CuGa2S4 in P-3m1 by rVV10+SOC → density of states within about 0.2 eV of the Fermi level 0.393 states/eV per atom
CaLaSn4 in F-43m by PBEsol+D3(BJ) (remark: doubtful) → density of states within about 0.2 eV of the Fermi level 0.754 states/eV per atom
MnCoZn2 in P4/mmm by rVV10 → density of states within about 0.2 eV of the Fermi level 0.767 states/eV per atom, mean Fermi velocity 3.167 10⁵ m/s, spin polarisation near the Fermi level -52.40 %, largest spin moment on one atom 3.153 μB, magnetocrystalline anisotropy (positive for an easy axis) -0.034 meV/atom, magnetocrystalline anisotropy per volume (positive for an easy axis) -0.420 MJ/m³
BaZnGa2 in Cmcm, with the lattice vectors of SrZnGa2 by PBEsol → density of states within about 0.2 eV of the Fermi level 0.269 states/eV per atom
CaAuO2 in Cmmm, with the lattice vectors of SrAuO2 by PBEsol → density of states within about 0.2 eV of the Fermi level 0.064 states/eV per atom, shear modulus (Hill average) 32.79 GPa, Young's modulus (Hill average) 83.70 GPa, Poisson's ratio (Hill average) 0.276, longitudinal speed of sound in a polycrystal 3.810 km/s, transverse speed of sound in a polycrystal 2.119 km/s
Li2CaAg2As2 in R-3m, +0.75% uniaxial deformation along [0001] by mBEEF → density of states within about 0.2 eV of the Fermi level 0.092 states/eV per atom, energy relative to the unstrained cell 0.348 meV/atom, uniaxial stress, positive in tension 0.669 GPa
In2AlSb3 in I4/mmm, +3% uniaxial deformation along [110] by revTPSS → density of states within about 0.2 eV of the Fermi level 0.595 states/eV per atom
TaMo in Fd-3m by LDA → density of states within about 0.2 eV of the Fermi level 0.655 states/eV per atom, shear modulus (Hill average) 79.44 GPa, Young's modulus (Hill average) 216.1 GPa, elastic constant C11 407.6 GPa, elastic constant C12 183.2 GPa, elastic constant C44 62.88 GPa